{"compound": "decomposition of adsorbed cyclo[CH2CH2CH2CH2CH2CH2] to adsorbed cyclo[CH2CH2CH2CH2CH2CH] and adsorbed H on Si-terminated tetragonal WSi2(112)", "method": "harmonic transition-state theory on RPBE//rev-vdW-DF2", "log10 of the site-normalized backward rate constant in s⁻¹ at unit coverages, 300 °C": -5.3, "log10 of the reaction probability per gas-surface collision at 300 °C": -18.1}
{"compound": "the reaction SiCl* → Cl* + Si* on Si-terminated C54-TiSi2(111)", "method": "harmonic transition-state theory on RPBE//rev-vdW-DF2", "remark": "the surface itself rearranges", "log10 of the site-normalized backward rate constant in s⁻¹ at unit coverages, 300 °C": 8.9}
{"compound": "the reaction SiClI2* → SiI2* + Cl* on Si-terminated PtSi(011) (axes b < a < c)", "method": "harmonic transition-state theory on rev-vdW-DF2", "remark": "this method missed its lab check on barriers; an earlier saddle may be higher; further bonds break past the saddle", "log10 of the site-normalized backward rate constant in s⁻¹ at unit coverages, 300 °C": 11.1}
{"compound": "AlHI2(ads) → AlI2(ads) + H(ads) on IrAl(110) with mixed Al/Ir termination", "method": "harmonic transition-state theory on r²SCAN+rVV10//rev-vdW-DF2", "remark": "the same calculation in rev-vdW-DF2 missed its lab check on barriers", "log10 of the site-normalized backward rate constant in s⁻¹ at unit coverages, 300 °C": 10.4, "log10 of the reaction probability per gas-surface collision at 300 °C": 0.0}
{"compound": "elementary step Mo(NH3)(OH)* → Mo(NH2)(OH)* + H* on β-Mo2N(001) (Mo/N termination)", "method": "harmonic transition-state theory on RPBE//rev-vdW-DF2", "remark": "the program warned about an electronic state", "log10 of the site-normalized backward rate constant in s⁻¹ at unit coverages, 300 °C": -2.0}
{"compound": "the reaction SiI3OC(CH3)(CHC(CH3)(O))* → SiI2OC(CH3)(CHC(CH3)(O))* + I* on Ni/Si-terminated NiSi(111)", "method": "harmonic transition-state theory on rev-vdW-DF2", "remark": "this method missed its lab check on barriers; the barrier may be too low, as DFT didn't follow the whole path", "log10 of the site-normalized backward rate constant in s⁻¹ at unit coverages, 300 °C": -2.0, "log10 of the reaction probability per gas-surface collision at 300 °C": 0.0}
{"compound": "bond scission in adsorbed Si(CH3)3(N(CH3)2) yielding the adsorbates Si(CH3)3 and N(CH3)2 on the Mo(110) facet", "method": "harmonic transition-state theory on RPBE//rev-vdW-DF2", "remark": "a lower path, on which other bonds change too, may exist; only an estimate, as no saddle converged", "log10 of the site-normalized backward rate constant in s⁻¹ at unit coverages, 300 °C": -6.2, "log10 of the reaction probability per gas-surface collision at 300 °C": -20.8}
{"compound": "decomposition of surface-bound N2 to 2 surface-bound nitrogen atoms on Rh(111) already carrying 11.9 F per nm²", "system": "slab area 1.01 × 10⁻¹⁴ cm² per cell", "method": "harmonic transition-state theory on RPBE//rev-vdW-DF2", "remark": "the layer rearranges into a higher form than its reference, and a lower one may exist", "log10 of the site-normalized backward rate constant in s⁻¹ at unit coverages, 300 °C": -18.2, "log10(s_r) at 300 °C, with s_r the reactive sticking coefficient without blocking by the layer": -50.9}